Computed values

r²SCAN+rVV10 run on 4H-SiC(000-1)–H (one H per topmost C) after Br substitution at 1.0 sites per nm², A = 0.98 nm² per surface cell (remark: from a provisional projection; on the hexagonally stacked one of this polytype's two terraces) finished: bond-averaged Br-C ICOHP for added Br atoms with C coordination number 1 = -5.68 eV, average covalent bond order ICOBI between Br and C for newly added Br bonded to 1 C = 0.90